Simulation summary

InCuScY in F-43m, cubic
functional: r²SCAN
free-carrier plasma frequency: 3.07 eV
rms band velocity at the Fermi level: 3.60 ×10⁵ m/s
ρ0 × λ: 19.6 ×10⁻¹⁶ Ω m²

BiPd4La2As3 in P-4m2, tetragonal
functional: r²SCAN
free-carrier plasma frequency: 3.32 eV
rms band velocity at the Fermi level: 3.85 ×10⁵ m/s
ρ0 × λ: 18.9 ×10⁻¹⁶ Ω m²
smallest principal plasma frequency: 2.43 eV
max. plasma freq.: 3.69 eV
resistivity × MFP along the best axis: 15.3 ×10⁻¹⁶ Ω m²

Pt3CuGa in C2/c
functional: r²SCAN
free-carrier plasma frequency: 5.24 eV
rms band velocity at the Fermi level: 6.02 ×10⁵ m/s
ρ0 × λ: 11.9 ×10⁻¹⁶ Ω m²
smallest principal plasma frequency: 4.38 eV
max. plasma freq.: 6.05 eV
resistivity × MFP along the best axis: 9.61 ×10⁻¹⁶ Ω m²

Sn5In4 in C2/m, monoclinic
functional: r²SCAN
free-carrier plasma frequency: 7.66 eV
rms band velocity at the Fermi level: 12.2 ×10⁵ m/s
ρ0 × λ: 11.0 ×10⁻¹⁶ Ω m²
smallest principal plasma frequency: 5.42 eV
max. plasma freq.: 8.63 eV
resistivity × MFP along the best axis: 9.10 ×10⁻¹⁶ Ω m²

Ru2PdAl3 in P4/mmm
functional: r²SCAN
free-carrier plasma frequency: 5.41 eV
rms band velocity at the Fermi level: 6.57 ×10⁵ m/s
ρ0 × λ: 12.2 ×10⁻¹⁶ Ω m²
smallest principal plasma frequency: 3.94 eV
max. plasma freq.: 6.02 eV
resistivity × MFP along the best axis: 9.58 ×10⁻¹⁶ Ω m²

Zr2HfScN in P4/mmm, tetragonal
functional: r²SCAN
free-carrier plasma frequency: 3.21 eV
rms band velocity at the Fermi level: 2.92 ×10⁵ m/s
ρ0 × λ: 14.6 ×10⁻¹⁶ Ω m²
smallest principal plasma frequency: 2.89 eV
max. plasma freq.: 3.35 eV
resistivity × MFP along the best axis: 13.2 ×10⁻¹⁶ Ω m²

Au3MgCa2Ge4 in P-4m2, tetragonal
functional: r²SCAN
free-carrier plasma frequency: 4.23 eV
rms band velocity at the Fermi level: 6.80 ×10⁵ m/s
ρ0 × λ: 19.6 ×10⁻¹⁶ Ω m²
smallest principal plasma frequency: 3.17 eV
max. plasma freq.: 4.68 eV
resistivity × MFP along the best axis: 16.6 ×10⁻¹⁶ Ω m²

Bi2Ag3GeTe6 in C2/m, monoclinic
functional: r2SCAN+rVV10
free-carrier plasma frequency: 3.09 eV
rms band velocity at the Fermi level: 6.22 ×10⁵ m/s
ρ0 × λ: 33.5 ×10⁻¹⁶ Ω m²
smallest principal plasma frequency: 2.83 eV
max. plasma freq.: 3.47 eV
resistivity × MFP along the best axis: 27.9 ×10⁻¹⁶ Ω m²

Ca2CrH6 in Fm-3m
functional: r²SCAN
free-carrier plasma frequency: 1.19 eV
rms band velocity at the Fermi level: 1.51 ×10⁵ m/s
ρ0 × λ: 66.6 ×10⁻¹⁶ Ω m²
current spin polarization: -100 %

CuNi2Y in R-3m, rhombohedral
functional: r²SCAN
free-carrier plasma frequency: 4.80 eV
rms band velocity at the Fermi level: 5.51 ×10⁵ m/s
ρ0 × λ: 12.1 ×10⁻¹⁶ Ω m²
smallest principal plasma frequency: 3.72 eV
max. plasma freq.: 5.25 eV
resistivity × MFP along the best axis: 10.1 ×10⁻¹⁶ Ω m²

Rb3Ag2SnCl9 in P-3m1
functional: r2SCAN+rVV10
free-carrier plasma frequency: 0.46 eV
rms band velocity at the Fermi level: 2.13 ×10⁵ m/s
ρ0 × λ: 587 ×10⁻¹⁶ Ω m²
smallest principal plasma frequency: 0.40 eV
max. plasma freq.: 0.49 eV
resistivity × MFP along the best axis: 535 ×10⁻¹⁶ Ω m²

Pu2YF8 in C2/m, monoclinic
functional: r2SCAN+U
free-carrier plasma frequency: 0.54 eV
rms band velocity at the Fermi level: 0.54 ×10⁵ m/s
ρ0 × λ: 94.2 ×10⁻¹⁶ Ω m²
smallest principal plasma frequency: 0.04 eV
max. plasma freq.: 0.92 eV
resistivity × MFP along the best axis: 32.5 ×10⁻¹⁶ Ω m²

VMnAs in P4/nmm
functional: r²SCAN
free-carrier plasma frequency: 2.34 eV
rms band velocity at the Fermi level: 2.86 ×10⁵ m/s
ρ0 × λ: 26.7 ×10⁻¹⁶ Ω m²
smallest principal plasma frequency: 1.99 eV
max. plasma freq.: 2.50 eV
resistivity × MFP along the best axis: 24.0 ×10⁻¹⁶ Ω m²

Os3PuB2 in P6/mmm, hexagonal
functional: r²SCAN
free-carrier plasma frequency: 3.34 eV
rms band velocity at the Fermi level: 3.03 ×10⁵ m/s
ρ0 × λ: 14.3 ×10⁻¹⁶ Ω m²
smallest principal plasma frequency: 3.16 eV
max. plasma freq.: 3.66 eV
resistivity × MFP along the best axis: 12.0 ×10⁻¹⁶ Ω m²

NiMgSr in Immm, orthorhombic
functional: r²SCAN
free-carrier plasma frequency: 3.56 eV
rms band velocity at the Fermi level: 5.53 ×10⁵ m/s
ρ0 × λ: 22.2 ×10⁻¹⁶ Ω m²
smallest principal plasma frequency: 3.02 eV
max. plasma freq.: 4.08 eV
resistivity × MFP along the best axis: 17.5 ×10⁻¹⁶ Ω m²

FeVTi2 in P4/mmm, tetragonal
functional: r²SCAN
free-carrier plasma frequency: 2.87 eV
rms band velocity at the Fermi level: 2.39 ×10⁵ m/s
ρ0 × λ: 17.7 ×10⁻¹⁶ Ω m²
smallest principal plasma frequency: 2.67 eV
max. plasma freq.: 2.97 eV
resistivity × MFP along the best axis: 16.4 ×10⁻¹⁶ Ω m²

Au3Ag4Pd2 in C2/m, monoclinic
functional: r²SCAN
free-carrier plasma frequency: 6.09 eV
rms band velocity at the Fermi level: 9.44 ×10⁵ m/s
ρ0 × λ: 13.1 ×10⁻¹⁶ Ω m²
smallest principal plasma frequency: 5.91 eV
max. plasma freq.: 6.27 eV
resistivity × MFP along the best axis: 12.5 ×10⁻¹⁶ Ω m²

RhTiSr in P4/nmm, tetragonal
functional: r²SCAN
free-carrier plasma frequency: 2.45 eV
rms band velocity at the Fermi level: 2.48 ×10⁵ m/s
ρ0 × λ: 23.0 ×10⁻¹⁶ Ω m²
smallest principal plasma frequency: 1.37 eV
max. plasma freq.: 2.84 eV
resistivity × MFP along the best axis: 17.6 ×10⁻¹⁶ Ω m²

CrLiAsO in Pmma, orthorhombic
functional: r²SCAN
free-carrier plasma frequency: 1.02 eV
rms band velocity at the Fermi level: 3.09 ×10⁵ m/s
ρ0 × λ: 180 ×10⁻¹⁶ Ω m²
smallest principal plasma frequency: 0.60 eV
max. plasma freq.: 1.41 eV
resistivity × MFP along the best axis: 111 ×10⁻¹⁶ Ω m²

InZn3Zr2 in Fmmm, orthorhombic
functional: r²SCAN
free-carrier plasma frequency: 3.17 eV
rms band velocity at the Fermi level: 4.00 ×10⁵ m/s
ρ0 × λ: 20.4 ×10⁻¹⁶ Ω m²
smallest principal plasma frequency: 2.96 eV
max. plasma freq.: 3.42 eV
resistivity × MFP along the best axis: 19.2 ×10⁻¹⁶ Ω m²

NiIr2Pd in R-3m
functional: r²SCAN
free-carrier plasma frequency: 7.18 eV
rms band velocity at the Fermi level: 5.10 ×10⁵ m/s
ρ0 × λ: 5.33 ×10⁻¹⁶ Ω m²
smallest principal plasma frequency: 6.45 eV
max. plasma freq.: 7.52 eV
resistivity × MFP along the best axis: 5.12 ×10⁻¹⁶ Ω m²

ZrHfCSe in P-3m1, trigonal
functional: r²SCAN
free-carrier plasma frequency: 3.02 eV
rms band velocity at the Fermi level: 5.74 ×10⁵ m/s
ρ0 × λ: 33.7 ×10⁻¹⁶ Ω m²
smallest principal plasma frequency: 2.39 eV
max. plasma freq.: 3.29 eV
resistivity × MFP along the best axis: 28.2 ×10⁻¹⁶ Ω m²

Rh5Zr4Ca in P4/mmm, tetragonal
functional: r²SCAN
free-carrier plasma frequency: 4.51 eV
rms band velocity at the Fermi level: 4.62 ×10⁵ m/s
ρ0 × λ: 11.8 ×10⁻¹⁶ Ω m²
smallest principal plasma frequency: 4.26 eV
max. plasma freq.: 4.63 eV
resistivity × MFP along the best axis: 10.7 ×10⁻¹⁶ Ω m²

Mn2K3O8 in C2/m, monoclinic
functional: r2SCAN+U
free-carrier plasma frequency: 0.44 eV
rms band velocity at the Fermi level: 0.66 ×10⁵ m/s
ρ0 × λ: 173 ×10⁻¹⁶ Ω m²
smallest principal plasma frequency: 0.30 eV
max. plasma freq.: 0.59 eV
resistivity × MFP along the best axis: 108 ×10⁻¹⁶ Ω m²